First-principles data

Compound, Symmetry, Method, Volume [Å3/atom]
TiCoNi2, Amm2, r²SCAN, 11
barium zinc oxide (BaZn2O3), "Immm, orthorhombic", r²SCANh, 13